DFT results

clean Al(111) single-crystal surface, ordered monolayer of the phosphonic acid C12H24F3O3P (R-PO(OH)2 → RPO3H* + ½ H2, R = 12,12,12-trifluorododecyl), coverage 3.63 molecules nm⁻², 1 per surface cell | optB88-vdW on rev-vdW-DF2 geometries (remark: not checked against measurements; noisy by about 0.05 eV) | work function of the bare surface: 4.23 eV
bare Cu(100), ordered monolayer of the thiol C6HF5S (R-SH → RS* + ½ H2, R = pentafluorophenyl), 3.16 molecules per nm², 2 per cell | BEEF-vdW on rev-vdW-DF2 geometries (remark: not checked against measurements) | work function of the bare surface: 4.73 eV